DFT results

Compound  Case  Method  Remark  Result
Ti monomer at a close-packed step on Pt(100)  -  RPBE  the same calculation in r2SCAN+rVV10 missed its lab check on metal adatoms; the adatom is metastable, as it's lower once it enters or rearranges the surface  adsorption energy at the step's foot, from the free atom (negative if bound) -7.386 eV
zinc-blende InAs  W_In center, charge +1, 2 unpaired electrons, no free-carrier scattering, 1e20 defects/cm³  HSE06 (partly with r²SCAN force constants) + T-matrix and Boltzmann transport  the same calculation in r2SCAN missed its lab check on dopants that give free carriers; the defect's scattering is probably a little low; leaves out scattering by the defect's spin or reorientation  lattice thermal conductivity at 300 K (free paths limited by boundaries to 20 nm) 2.99 W/(m K); lattice thermal conductivity at 300 K (free paths limited by boundaries to 100 nm) 6.48 W/(m K); lattice thermal conductivity at 300 K (free paths limited by boundaries to 1000 nm) 13.1 W/(m K)